We ran rev-vdW-DF2 on 3-atom In nanocluster on ML h-BN (lowest-energy structure found, unreacted with the surface) (remark: the same calculation in r2SCAN+rVV10 missed its lab check) and found that its binding energy per atom against isolated adatoms (positive if bound) is 0.84 eV, its energy to detach one atom as an isolated adatom is 1.27 eV and its binding energy per atom against free atoms (positive if bound) is 1.13 eV.

We ran ωB97M-V//ωB97X-D3(BJ) on the dissociation of PF₅ into PF₄ and F in the gas phase (remark: not checked against measurements) and found that its bond dissociation energy at 0 K is 5.57 eV.

We ran r²SCAN with semicore states on an O atom (bonded to 3 Ga at 1.84 to 1.88 Å) in amorphous Ga-Zn oxide (Ga:Zn = 5:1) (defect-free, quenched sample 2) (remark: such values missed their lab check; a learned potential made the glass) and found that its quadrupole coupling C_Q of ¹⁷O is 5.13 MHz.

When Me-amd* + SiCl₂* formation from SiCl₂N(C(CH₃)(NCH₃))(CH₃)* on (111)-oriented, Si-terminated NiSi₂ (Me-amd: N,N'-dimethylacetamidinate) is calculated with RPBE//rev-vdW-DF2 (remark: not checked against measurements), the reaction energy (each species adsorbed separately) is -0.10 eV.

We ran scalar-relativistic r²SCAN on the boron–molybdenum neutral-atom pair in isolation (unrestricted formalism, lowest electronic state obtained) and found that its expectation value of S² (0.125 Å apart) is 0.75, its expectation value of S² (0.15 Å apart) is 0.75, its expectation value of S² (0.2 Å apart) is 0.75, its expectation value of S² (0.25 Å apart) is 0.75, its expectation value of S² (0.3 Å apart) is 0.76 and its expectation value of S² (0.35 Å apart) is 0.75.

We ran B2GP-PLYP-D3(BJ)//ωB97X-D3(BJ) on the gas-phase dissociation Ge(OH)(dmamp) → Ge(dmamp) + OH (dmamp: 1-dimethylamino-2-methyl-2-propoxo) (remark: not checked against measurements) and found that its bond dissociation energy at 0 K is 4.45 eV.

We ran LAK with a full core hole on r²SCAN geometries on an O atom (of a hydroxyl; neighbours Zn at 1.98 Å (which has 4 O), In at 2.06 Å (5 O); H at 0.985 Å; 0.99 Å from the defect) at interstitial H (charge +1; as a hydroxyl; nearest metals Zn at 2.3 Å, Ga at 2.5 Å, Zn at 2.5 Å, In at 2.6 Å and Zn at 2.9 Å) in amorphous In-Ga-Zn oxide (In:Ga:Zn = 1:1:4) (1 eV broadening, energy scale calibrated to ZnO's measured peak) (remark: such values missed their lab check; a learned potential made the glass; includes a lasting rearrangement of the glass) and found that its onset of the O K-edge absorption (where the cross-section reaches 0.25 Mb) is 532.94 eV, its centroid of the O K-edge absorption (over 528 to 548 eV) is 539.42 eV, its peak energy of the O K-edge absorption (1st of 2 peaks) is 535.5 eV and its peak energy of the O K-edge absorption (2nd of 2 peaks) is 539.8 eV.

When gaseous Rh(CNMe) (name: (methyl isocyanide)rhodium) is calculated with ωB97X-D3(BJ), the Rh-C distance (center to ligand) is 1.864 Å.